Calculations on FeGaMnNi4Si (P4/mmm, no. 123) (1 + 1 superlattice) with hybrid DFT (HSE06) yield a calculated VBM–CBM gap of 0.00 eV.
Calculations on Ir2V (C2/m, no. 12) with r²SCAN+D3(BJ) yield a calculated VBM–CBM gap of 0.00 eV.